{"compound": "ordered Ge0.125Si0.875", "space_group": "No. 160", "system": "Sb-on-Si substitution (site 12 of 14), 1 in 42", "method": "DFT-PBEsol", "energy of substitution [eV]": 0.97}